First-principles data

Crystal; Case; Theory; Remark; Result
Si(100)-(2×1) with the dangling bond of every dimer atom saturated by one Cl; "C atom (in C2H4O; bonded to 3 H and C) of reacted MeCHO (inserted into a surface Si-Si bond), θ = 0.85 nm⁻²"; r2SCAN+rVV10; other products may be lower; "bond length d(C-H) 1.09 Å; carbon–carbon bond length 1.51 Å; z coordinate relative to the highest non-hydrogen atom of the slab without adsorbate 0.9 Å"
dehydrated amorphous SiO2 with strained, exposed Si sites and 1.4 free OH/nm²; C atom (bonded to H, O and 2 C) of intact adsorbed AlMe2(OiPr), θ = 0.69 nm⁻²; r2SCAN+rVV10; "one small patch, and a learned potential made the glass; the surface is metastable, as it has a lower form; at best metastable, as a reacted form is lower"; "bond length d(C-H) 1.09 Å; bond length d(C-O) 1.50 Å; carbon–carbon bond length 1.51 Å; z coordinate relative to the highest non-hydrogen atom of the slab without adsorbate 1.5 Å"
O/TiN(111) (1 ML in bulk-continuation N sites, 1/3 of the O present as OH); "C atom (in C2H8N, which has no bond to the surface; bonded to 3 H and N; one of 2 alike) of reacted HNMe2 (turned into C2H8N (with H from the slab, with no bond to the surface)), θ = 1.08 nm⁻²"; r2SCAN+rVV10; "an idealized termination; other products may be lower"; "bond length d(C-H) 1.09 Å; bond length d(C-N) 1.47 Å; z coordinate relative to the highest non-hydrogen atom of the slab without adsorbate 2.8 Å"
amorphous HfO2 with 6.7 OH per nm²; "C atom (bonded to H, C and N; 0.5 Å below the adsorbate-free surface's top heavy atom) of intact adsorbed imidazole, coverage 0.84 per nm²"; r2SCAN+rVV10; one small patch, and a learned potential made the glass; "bond length d(C-H) 1.08 Å; carbon–carbon bond length 1.37 Å; bond length d(C-N) 1.38 Å"